First-principles data

We ran mBJ on MgSnPAs [Cc] and found that its electron band mass is 0.17 m_0.
When Zn2GeSiN4 [I-42m] is calculated with r2SCAN, the electron band mass is 0.26 m_0.
We ran SOGGA on RaBaSe2 [R-3m] and found that its electron band mass is 0.40 m_0.
When SrB2ZrS3O3 [P1] is calculated with PBEsol (remark: doubtful), the electron band mass is 2.00 m_0.
When Cs6OTeS [P3m1] is calculated with r2SCAN+D4, the electron band mass is 0.42 m_0.
We ran r2SCAN+D3(BJ) on Ga2Se2S3 [C2/m] and found that its electron band mass is 0.26 m_0.
We ran HSE06 on Li2MgHfSe4 [P2/m] and found that its electron band mass is 0.42 m_0.
We ran r2SCAN on Cd3Zn2S4Te [Imm2] and found that its electron band mass is 0.14 m_0.
When Cu2ZrS3 [C2/m] is calculated with r2SCAN+D3(BJ), the electron band mass is 0.80 m_0.
We ran LDA on PbMgSeTe [R3m] (remark: doubtful: the gap is so narrow that the bands may be inverted) and found that its electron band mass is 0.21 m_0.
We ran PBEsol on BaScGeF [P4/nmm] and found that its electron band mass is 2.30 m_0.
We ran r2SCAN on K2ZnGeO4 [I-4] and found that its electron band mass is 0.40 m_0.
We ran HISS on barium thioaluminate (BaAl2S4) [I422] and found that its electron band mass is 0.60 m_0.
We ran HSE06 on Ge4SSe2Te [R3m] and found that its electron band mass is 0.23 m_0.
When BeCu2SnSe2S2 [C2] is calculated with r2SCAN-L, the electron band mass is 0.13 m_0.
We ran r2SCAN on K5AuIBr3 [Cm] and found that its electron band mass is 0.92 m_0.
We ran r2SCAN on MnGa2S3O [P1] and found that its electron band mass is 0.25 m_0.
When Ag2Cd2I5Cl [Cm] is calculated with r2SCAN, the electron band mass is 0.28 m_0.
When BaCa3O4 [P6_3/mmc] is calculated with PBEsol+D3(BJ), the electron band mass is 0.75 m_0.
When cesium hexafluoroiodate(V) (CsIF6) [R-3m] is calculated with r2SCAN (remark: doubtful), the electron band mass is 2.98 m_0.
We ran HSE06 on Rb2TeBr4 [I4/mmm] and found that its electron band mass is 0.66 m_0.
When Zn3SeTe2 [P3m1] is calculated with PBEsol, the electron band mass is 0.09 m_0.
We ran LDA on sodium metazirconate (Na2ZrO3) [Cmmm] and found that its electron band mass is 0.69 m_0.
When ScInAl2N4 [P-4m2] is calculated with HLE17, the electron band mass is 0.33 m_0.